1. ordered Mg0.25Cd0.75Se0.25S0.25Te0.5 (space group Cm): LDA (remark: doubtful: it includes the strain energy of another functional's geometry) energy relative to the composition-weighted average of MgCd3S2Te2 and MgCd3Se2Te2 in their Cm forms -1.385 meV/atom